According to rVV10, IrSnSe4 (iridium tin selenide) [C2/m, #12] has a volume per atom of 24.4 Å^3/atom. According to HISS, Mg2CoZn2Cu [C2/m] has a volume per atom of 14.6 Å^3/atom. According to PBEsol, HgCu2Br2I2 [P1, #1] has a volume per atom of 29.6 Å^3/atom. According to PBEsol, Na2Sc2SeTe3 [C2] has a volume per atom of 33.0 Å^3/atom. At the r²SCAN level, intermetallic Ta2Nb3W [Cmmm, #65] shows a volume per atom of 17.6 Å^3/atom. At the r²SCAN level, Nb2Hf2CN3 [P4mm, #99] shows a density of 10.88 g cm⁻³, a mean nearest-neighbour distance of 2.184 Å, an a-axis length of 3.174 Å, a c lattice constant of 9.043 Å and an avg. NN distance at the Hf site (6 neighbors) of 2.243 Å. At the PBEsol level, intermetallic AgIn2 [Fm-3m, #225] shows a lowest Γ-point phonon frequency excluding acoustic modes (imaginary reported as negative) of 106.8 cm^-1, an electron-phonon coupling strength λ of 0.446 and an electron mean free path λ (300 K) of 13.76 nm. According to PET-OMAD-S (machine-learned potential), Sr4GeTeI2 [P2/m, #10] has a polycrystalline shear modulus in the Voigt-Reuss-Hill approximation of 12.41 GPa, an E_Hill of 31.41 GPa, a ν_H of 0.266, a v_L (polycrystal) of 2.940 km s⁻¹, a polycrystalline transverse sound velocity of 1.661 km s⁻¹ and a Debye temperature from elastic wave velocities of 164.9 K. At the AM05 level, Mg2CdZnO4 (magnesium cadmium zinc oxide) [I-42m, #121] (+2.4% (001) biaxial strain) shows an E_strain of 2.495 meV per atom and an average in-plane stress (tensile positive) of 1.328 GPa. According to LDA, intermetallic TiAu2 [I4/mmm, #139] (-1.2% (100) biaxial strain) has a density of states within about 0.2 eV of the Fermi energy of 0.720 states/eV per atom, an average band velocity magnitude at E_F of 1.730 10⁵ m/s, a spin polarization near E_F of 15.12 % and a maximum site-projected spin moment of 0.178 μB. According to PBEsol, BaCuAs2 (barium copper arsenide) [Cmcm, #63] (-1% (001) biaxial strain) has a volume per atom of 21.6 Å^3/atom. At the PBEsol level, Cd5ZnSe2Te4 [P3m1, #156] shows a lowest Γ-point phonon frequency excluding acoustic modes (imaginary reported as negative) of 19.49 cm^-1, a mean phonon thermal conductivity κ_ph at a temperature of 300 K of 3.612 W m⁻¹ K⁻¹, a phonon thermal conductivity perpendicular to the c-axis at 300 K of 3.868 W m⁻¹ K⁻¹ and a mean phonon thermal conductivity κ_ph at 300 K, excluding phonon-isotope scattering of 3.666 W m⁻¹ K⁻¹.